With a mean-field microkinetic model on r2SCAN+rVV10//rev-vdW-DF2 (worse than guessing on published processes), we obtain for Mo(CO)6 + O3 + H2 thermal ALD of Mo on an Mo(111) substrate, reactants dosed in the order listed (doses: 10 Pa for 2 s then 100 Pa for 10 s then 100 Pa for 10 s, with 5 s purges) (remark: this model missed its lab check; the model has no sink for the precursor's carbon, so any that stays limits growth; saturation is unsure, as dense layers rebuild the surface; unlimited, CVD-like growth from an endless supply of gas, with solid C favoured; the precursor alone deposits more if its residues can form a compound) a net Mo growth per cycle (200 °C) of 92 atoms/nm², a net Mo growth per cycle (300 °C) of 12000 atoms/nm² and a net Mo growth per cycle (400 °C) of 4800 atoms/nm².
With DFT (r2SCAN), we obtain for one boron atom introduced into the amorphous W2N structure (in one cell, at the most stable site, with nearby atoms W 2.14, W 2.21, W 2.32, W 2.34, W 2.37, W 2.59, W 2.60 Å away) (remark: a learned potential made the glass) a vibrational frequency of B in the fixed host (lowest of three modes) of 368 cm⁻¹, a vibrational frequency of B in the fixed host (middle of three modes) of 468 cm⁻¹ and a vibrational frequency of B in the fixed host (highest of three modes) of 709 cm⁻¹.
With hybrid DFT (HSE06), we obtain for a Ga atom (bonded to 3 N at 1.92 to 1.94 Å and 1 O at 2.01 Å; bonded to the added O; 0.8 Å into the GaN from the interface at the Ga face (0001) of GaN) at a Ga dangling bond (backed by three N) with added OH (charge 0; 0.4 Å into the amorphous SiO2 from the interface at the Ga face (0001) of GaN) in a stack of SiO2/GaN stack with interfaces on the polar GaN faces (remark: one small model of the interface) an intrinsic-atomic-orbital (IAO) charge of Ga (ground state) of 0.97 e.
With ωB97X-D3(BJ), we obtain for the gas-phase ligand exchange Ni(tmeda)Cl2 + AlI3 → Ni(tmeda)ClI + AlClI2 (tmeda: tetramethylethylenediamine) a Ni-Cl distance (reacting bond in the first reactant) of 2.21 Å, a Ni-Cl Mayer bond order (reacting bond in the first reactant) of 0.83, a Hirshfeld charge on the Ni in the first reactant of 0.28 e, a Al-I distance (reacting bond in the second reactant) of 2.43 Å, a Al-I Mayer bond order (reacting bond in the second reactant) of 1.29 and a Hirshfeld charge on the Al in the second reactant of 0.35 e.
With binary-encounter-Bethe (BEB) theory on G0W0 levels//ωB97X-D3(BJ), we obtain for gaseous GeMe(NH2)3 (name: triamino(methyl)germane) (remark: not checked against measurements) a total electron-impact ionization cross section at 10 eV of 0.139 Å², a total electron-impact ionization cross section at 12 eV of 0.828 Å², a total electron-impact ionization cross section at 15 eV of 2.42 Å², a total electron-impact ionization cross section at 20 eV of 5.76 Å², a total electron-impact ionization cross section at 30 eV of 10.5 Å² and a total electron-impact ionization cross section at 50 eV of 14.4 Å².
With DFT (r2SCAN), we obtain for osmium [P6_3/mmc, No. 194] (stretched along [2-1-10], otherwise unconstrained) a Young's modulus (at small strain) of 687 GPa.
Calculations on one adsorbed niobium atom at a step with a triangular microfacet (B type) on the (0001) surface of zinc with r2SCAN+rVV10 (remark: this method missed its lab check on metal adatoms; probably depends on the cell's size; one such structure, met by chance) yield an adsorption energy from the free atom, once it has entered or rearranged the surface of -5.356 eV.
With HSE06-D3(BJ)//r2SCAN+rVV10, we obtain for a neutral N atom on C's site in H-covered diamond(111) (computational cell spanning 0.88 nm^2) (remark: a carrier lies partly on the slab's underside; its k-points omit Γ, so the gap may be too wide) a calculated gap of the thin slab with its surface states (with N in the top atomic layer, without that site's H) of 3.47 eV, a highest occupied level of the slab (with N in the top atomic layer, without that site's H, relative to vacuum) of -4.32 eV and a lowest unoccupied level of the slab (with N in the top atomic layer, without that site's H, relative to vacuum) of -0.85 eV.
With hybrid DFT (HSE06), we obtain for interstitial H near the interface of SiO2 on the polar faces of 4H-SiC (model 3) (2.4 Å into the amorphous SiO2 from interface 2, the C face, (000-1), of 4H-SiC against SiO2, bonded to 1 O at charge +1, bonded to 1 O at charge -1) (remark: one site in one model; its rebonding leaves an atom further out short of a bond; involves a charge that breaks a bond of the interface's own; the H stays a proton, with its electrons on the stack's own atoms) a net spin moment (charge state 0) of 1 μB, a length of the H atom's shortest bond, to O (charge state 0) of 0.962 Å, an intrinsic atomic orbital (IAO) charge of the H atom (charge state 0) of 0.40 e and a largest Hirshfeld spin of one atom, on C (charge state 0) of 0.60 μB.
Calculations on the reaction TiI4* → TiI3* + I* on Al-terminated γ-TiAl(110) precovered with 8.8 H per nm² (periodic surface cell of 1.37 square nanometres) with rev-vdW-DF2 (remark: DFT didn't follow the whole path) yield a Ti-I distance in the transition state (breaking bond) of 3.54 Å, a magnitude of the transition state's imaginary frequency (rigid slab) of 18 cm-1, a net Bader charge on the adsorbate in the transition state of -1.44 e and a zero-point correction to the forward barrier of 0.00 eV.
With r2SCAN+rVV10, we obtain for the reaction O-W(NtBu)2(NMe2)* + N2H4 → O-W(NtBu)2(NHNH2)* + HNMe2 (co-reactant's ligand exchange; following O-H* + W(NtBu)2(NMe2)2 → O-W(NtBu)2(NMe2)* + HNMe2; the grafted W is bonded to one O of the surface) on (101) surface of α-cristobalite SiO2 with 4.9 Q³ silanols per nm² (computational cell spanning 1.63 nm^2) (remark: this method missed its lab check on barriers; a higher saddle may lie on the way; a lower path may exist) an activation barrier (from the adsorbed state) of 1.15 eV, a transition-state energy (relative to the separated reactants) of 0.31 eV and a reverse barrier (from the adsorbed products) of 0.93 eV.
With r2SCAN+rVV10, we obtain for polar orthorhombic (space group No. 29) Hf0.5Zr0.5O2 with La on 6.25% of cation sites, compensating V_O on 1.56% and uncompensated V_O on 3.12% of O sites (zero external stress, single Hf15Zr15La2O61 SQS cell, concerted ferroelectric switching by O migration across the cation layers via Pbcm) a volume per cation site (at the transition state) of 33.28 Å³ and a calculated band gap (at the transition state) of 0.90 eV.
With DD-RSH-CAM, we obtain for the Ag_Al defect in Ga7AlAs8 [F-43m, No. 216] (chemically ordered alloy) (remark: spin-orbit coupling matters here, and is left out; may be too deep; less sure for a partly filled d or f shell; a charge may not be stable; a less sure level) a transition level above valence band (0/-1) of 0.55 eV, a transition level below conduction band (0/-1) of 1.15 eV, a transition level above valence band (-1/-2) of 0.77 eV and a transition level below conduction band (-1/-2) of 0.94 eV.
Calculations on a surface W atom (bonded to 10 W, and to 2 C and W of the adsorbate; 0.1 Å above the adsorbate-free surface's top heavy atom) beside intact adsorbed W(CO)6 on bare W(110) (coverage 0.88 per nm²) with RPBE ΔSCF on r2SCAN+rVV10 geometries (remark: its lab check passed, but had no case like this; partly dissociated, with a bond stretched by over 18%; at best metastable, as a reacted form is lower) yield a core-level W 4f7/2 binding energy (from the Fermi level, calibrated to one measured line) of 31.44 eV and a core-level W 4f7/2 binding-energy shift (relative to the substrate's own line) of 0.05 eV.
Calculations on substitutional indium (In_Hf) near the interface in an amorphous HfO2-on-InGaZnO4 stack, both layers amorphous (0.4 Å from interface 1 in a-HfO2, coordinated by 6 O) with TASK (remark: one site in one model; a metastable level in HSE06; includes a wider rearrangement of the stack; involves a charge at which the stack's own anions bond to each other; not converged with the cell's size; the same calculation in HSE06 missed its lab check) yield a transition level above valence band of amorphous InGaZnO4 (+1/0) of 0.80 eV.
With ωB97M-V//r2SCAN+rVV10, we obtain for the reaction Ga(Me2amd)* + F* + H(Me2amd)(g) → Ga(Me2amd)2* + HF(g) (Me2amd = N,N'-dimethylacetamidinate) at a top Ga atom (originally bonded to 5 F) on amorphous GaF3 model (in-plane supercell area: 1.39 nm2) (remark: not checked against measurements; one site of one small amorphous model) a reaction energy of the ligand's uptake of -0.43 eV.
With binary-encounter-Bethe (BEB) theory on G0W0 levels//ωB97X-D3(BJ), we obtain for gaseous P(OMe)3 (name: trimethoxyphosphine) (remark: not checked against measurements) a total electron-impact ionization cross section at 70 eV of 17.3 Å², a total electron-impact ionization cross section at 100 eV of 17.2 Å², a total electron-impact ionization cross section at 200 eV of 14.0 Å², a total electron-impact ionization cross section at 500 eV of 8.42 Å² and a total electron-impact ionization cross section at 1000 eV of 5.15 Å².
Calculations on an O vacancy near the amorphous Al2O3/β-Ga2O3(-201) interface (1.1 Å from interface 1 in a-Al2O3, coordinated by 3 Al) with hybrid DFT (HSE06) (remark: one site in one model; shallow levels aren't counted; a lower structure may be missing) yield a stable charge with the Fermi level at the VBM of β-Ga2O3 of 2 e and a stable charge with the Fermi level at the CBM of β-Ga2O3 of 0.00 e.
With DFT (r2SCAN), we obtain for the O_i-Ti_Hf associate in monoclinic hafnium oxide (charge +1, C1 symmetry, atom: the defect's O, with 1 O and 3 Hf as neighbours) an on-site force constant (stiffest axis, with all other atoms held) of 26.9 eV/Å², an on-site force constant (middle axis, with all other atoms held) of 15.2 eV/Å² and an on-site force constant (softest axis, with all other atoms held) of 5.17 eV/Å².
With TASK on r2SCAN geometries, we obtain for AlSb (space group F-43m) doped with 5.4×10²⁰ cm⁻³ Te occupying 3.12% of the Sb sublattice (periodically repeated neutral impurity, at the pure host's r2SCAN+rVV10 lattice constants, SOC not included) (remark: not checked against measurements) a dopant scattering potential for electrons (rms matrix element times cell volume, between states 1.02 Å⁻¹ apart and 0.02 eV from the band edge) of 77 eV Å³.
Calculations on the gas-phase reaction Rh(hfac)(CO)2 + NH3 → RhH(hfac)(NH2)(CO)2 (hfac: hexafluoroacetylacetonate) with r2SCAN-D4//ωB97X-D3(BJ) (remark: the same calculation in ωB97M-V missed its lab check on transition metals' reaction enthalpies) yield a reaction enthalpy at 298 K of 90.5 kJ/mol.
With HSE06 ΔSCF on r2SCAN geometries, we obtain for a Zn atom (with a share of the trapped electrons; neighbours O at 1.96, 1.98 and 1.99 Å; nearest metal Zn at 2.34 Å; 4.86 Å from the defect) at interstitial H (charge -1; as a hydroxyl; nearest metals Zn at 2.3 Å, Zn at 2.3 Å, Zn at 2.6 Å, In at 2.6 Å and In at 2.6 Å) in amorphous InZnO_x (In/Zn = 1/5) (remark: not checked against measurements; a learned potential made the glass; metals trap two of the electrons, and in HSE06 such forms are almost never as stable as charge +1; without the cell's charged background, about 0.2 eV higher per unit of positive charge) a core-level Zn 2p binding-energy shift (relative to its element's mean in the defect-free film) of -0.12 eV.
Calculations on an O atom (bonded to 2 In, 1 Ga and 1 Zn; 2.70 Å from the defect) at interstitial H (charge -1; as H on metal; nearest metals Ga at 1.6 Å, In at 2.9 Å, In at 3.1 Å, Zn at 3.2 Å and In at 3.3 Å) in amorphous In-Ga-Zn oxide (In:Ga:Zn = 10:1:1) with LAK on r2SCAN geometries (remark: such values missed their lab check; a learned potential made the glass; the structure isn't a minimum in HSE06; usually not the lowest form at this charge) yield a quadrupole coupling C_Q of ¹⁷O of -1.70 MHz.
Calculations on an O atom (bonded to 2 Ga; to 3 Ga without the defect; 1.80 Å from the defect) at interstitial H (charge +1; as a hydroxyl; nearest metals Ga at 2.4 Å, Ga at 2.4 Å, Ga at 2.4 Å, Ga at 2.5 Å and Ga at 2.9 Å) in amorphous GaZnO_x (Ga/Zn = 5/1) with DFT (r2SCAN) (remark: not checked against measurements; a learned potential made the glass; without the cell's charged background, about 0.2 eV higher per unit of positive charge; with the core hole its sign may differ) yield an initial-state O 1s binding-energy shift (relative to its element's mean in the defect-free film) of 0.08 eV and an initial-state O 1s binding-energy shift (relative to the same atom without the defect) of 0.04 eV.